PET-OMat-S (machine-learned potential) predicts that tetragonal Ag<sub>4</sub>Rh in I4/m, #87 (+1.2% uniaxial deformation along [001]) has an energy relative to the unstrained cell of 0.444 meV/atom and a uniaxial stress, positive in tension of 0.724 GPa.

r2SCAN gives triclinic Pd<sub>2</sub>P<sub>4</sub>S<sub>5</sub>O<sub>7</sub> in P1, #1 a hole mass (harmonic mean over directions) of 2.732 m_e and a highest zone-centre vibration of the computed cell of 1186 cm⁻¹.

optB88-vdW predicts that cubic GaTi<sub>3</sub>N in Pm-3m, #221 has a volume of 13.8 Å³/atom.

PBEsol predicts that tetragonal ZrHf<sub>3</sub>N<sub>4</sub> in P4/mmm, #123 has a lowest optical phonon at the zone centre (negative if imaginary) of 106.7 cm⁻¹, a resistivity from phonons at 300 K (in the basal plane) of 11.24 μΩ cm, a resistivity from phonons at 300 K (along c) of 12.74 μΩ cm, an electron-phonon coupling constant λ of 0.699 and an electrons' mean free path at 300 K of 5.989 nm.

MACE-MPA-0 (machine-learned potential) predicts that rhombohedral Sn<sub>3</sub>ZrS<sub>5</sub>Se<sub>3</sub> in R3m, #160 has a bulk modulus of 32 GPa.

PBEsol predicts that trigonal Hg<sub>3</sub>Cd<sub>4</sub>MgSe<sub>8</sub> in P3m1, #156 (remark: without LO-TO splitting) has a top optical phonon of 276 cm-1.

r2SCAN predicts that monoclinic SnMg<sub>2</sub>S<sub>3</sub>O in Cm, #8 has a density of 3.090 g/cm³, a mean distance to the nearest neighbour of 2.237 Å, a lattice constant a of 14.47 Å, a lattice constant b of 3.652 Å, a lattice constant c of 5.802 Å and a β of the conventional cell of 101.6 °.

PBEsol gives Cr4Te3Se5 in R3 a bulk modulus of 83 GPa.

revTPSS gives L12 Cu<sub>3</sub>Pt a density of states within about 0.2 eV of the Fermi level of 0.485 states/eV per atom and a mean Fermi velocity of 5.574 10⁵ m/s.

PBEsol gives monoclinic CrCoCu<sub>2</sub>O<sub>4</sub> in C2/m, #12 (+2.4% biaxial (001) strain at constant perpendicular cell length) a net moment of 0.00 μB/atom.

PBEsol gives rhombohedral RhMnF<sub>6</sub> in R-3, #148 (in the CoRhF<sub>6</sub> lattice) a mean distance to the nearest neighbour of 1.921 Å and a mean distance from the Mn site to its 6 nearest neighbours of 1.914 Å.

PBEsol predicts that orthorhombic BiAuOSe in Cmme, #67 (in the AuBiOS lattice) has a lowest optical phonon at the zone centre (negative if imaginary) of 20.40 cm⁻¹.

r2SCAN predicts that monoclinic WMoSc<sub>2</sub>Mg<sub>2</sub>O<sub>8</sub> in C2/m, #12 (uniaxially strained by +1.5% along [010], zero transverse strain) (remark: not the ground state; without LO-TO splitting) has a top optical phonon of 645 cm-1.

MACE-MPA-0 (machine-learned potential) gives cubic AlCo<sub>2</sub>Mn in Fm-3m, #225 (biaxially strained by -0.8% in the (001) plane) (remark: without LO-TO splitting) a top optical phonon of 331 cm-1.

r2SCAN predicts that tetragonal Al<sub>2</sub>Nb<sub>2</sub>Zr in P4/mbm, #127 has a density of states within about 0.2 eV of the Fermi level of 0.610 states/eV per atom.

r²SCAN+SOC gives monoclinic Bi<sub>2</sub>Au<sub>2</sub>RbCs<sub>3</sub> in Pm, #6 an energy of formation of -0.52 eV/atom.